Simulation summary

PdIn2 (No. 225)
functional: DFT (LDA)
V/N: 20.6 Å^3/atom

RbH2SI (Pmma)
functional: r²SCAN+D3(BJ)-ATM
V/N: 32.1 Å^3/atom